Calculated properties

* Zr₂TiPt₃GeSi₂ in Imm2: DFT (r2SCAN) (remark: without LO-TO splitting) highest zone-center phonon 337 cm⁻¹
* LaNiZnGe₂ in I4̄m2: DFT (r2SCAN) calculated band gap 0.00 eV